We ran r²SCAN on the recoil ejection of N from the surface of initially bare Mo(100), then modified (added N: 10.1 per nm²) (kick along the outward normal to the N atom, which has 5 N-Mo bonds to the surface and is outermost, 0.79 nm² cell at 0 K) and found that its mean N-Mo bond length between it and the substrate before the kick is 2.21 Å, its net Bader charge of the kicked nitrogen atom prior to recoil is -1.32 e and its average QTAIM charge of the Mo atoms directly bonded to it before the impulse is 0.85 e.